## Ge2HfTaV2 [P4mm]
PET-OMAD-S (machine-learned potential) results
ΔEf: -0.56 eV per atom

## Co6MnMo [P-6m2]
DFT (PBEsol) results
remark: doubtful
ΔEf: -0.02 eV per atom